- AlCl₂I* ⟶ AlClI* + Cl* at the Al-terminated (110) facet of γ-phase TiAl: r2SCAN+rVV10//rev-vdW-DF2 (remark: this method puts whole depositions too far uphill; the slab's lower magnetic state isn't used) energy change of the surface reaction, each species adsorbed on its own 0.16 eV
- decomposition of adsorbed CCHCHCCHC to adsorbed CCHCHC and adsorbed CHC on Rh(111) with 6.0 preadsorbed O atoms per nm², in-plane cell area 1.01 nm²: r2SCAN+rVV10//rev-vdW-DF2 (remark: not checked against measurements; the slab's lower magnetic state isn't used) energy change of the surface reaction, each species adsorbed on its own 0.55 eV